How well do first-principles methods describe DyAlO3 perovskite?

### Static dielectric constant
| source | value | notes |
|---|---|---|
| r2SCAN+rVV10 | 16.1 | calculated |
| r²SCAN | 16.3 | calculated |
| PBE0 | 16.3 | calculated |
| r2SCAN0 | 15.4 | calculated |
| experiment | 18 | perovskite, ceramic, at microwave frequency |
| experiment | 17.6 | ceramic, at 10 GHz |

### Density
| source | value | notes |
|---|---|---|
| HSE06 | 7.8 g/cm³ | calculated |
| r2SCAN0 | 7.92 g/cm³ | calculated |
| r²SCAN | 7.78 g/cm³ | calculated |
| PBE | 7.56 g/cm³ | calculated |
| SCAN | 7.84 g/cm³ | calculated |
| r2SCAN+rVV10 | 7.83 g/cm³ | calculated |
| PBE0 | 7.79 g/cm³ | calculated |
| PBEsol | 7.772 g/cm³ | calculated |
| experiment | 7.702 g/cm³ | perovskite, from unit-cell volume |

### Formation energy
| source | value | notes |
|---|---|---|
| PBE | -3.304 eV/atom | calculated |
| SevenNet-0 (machine-learned potential) | -3.375 eV/atom | calculated |
| r2SCAN+rVV10 | -3.744 eV/atom | calculated |
| PBEsol | -3.334 eV/atom | calculated |
| r²SCAN | -3.67 eV/atom | calculated |
| PBE0 | -3.503 eV/atom | calculated |
| SCAN | -3.692 eV/atom | calculated |
| HSE06 | -3.479 eV/atom | calculated |
| r2SCAN0 | -3.735 eV/atom | calculated |
| experiment | -1794.6 kJ/mol, or -3.72 eV/atom | formation enthalpy, perovskite, 298 K |